Computed values

ordered Mg₀.₅Zn₀.₅Se (Pmn2₁) / r2SCAN+rVV10 and r2SCAN / maximum thickness-shear-mode (TSM) coupling coefficient k²: 1.2 % / maximum effective transverse piezoelectric coefficient e_31,f: 0.17 C/m2 / maximum energy harvesting figure of merit: 0.4 GPa
Th₃As₄ (I4̄3d) / r2SCAN+rVV10 and r2SCAN / maximum thickness-shear-mode (TSM) coupling coefficient k²: 1.0 % / maximum effective transverse piezoelectric coefficient e_31,f: 0.47 C/m2 / maximum energy harvesting figure of merit: 0.76 GPa